With HSE06 hybrid DFT, we obtain for manganese diffusing interstitially in hexagonal lanthanum sesquioxide (charge state +2, unpaired electrons: 5) (remark: The lowest form's or the saddle's largest moves, in the smaller cell and then in HSE06, add up to over 0.8 Å, so HSE06's value is less sure) a (0 0 1) in-plane migration barrier of 0.53 eV.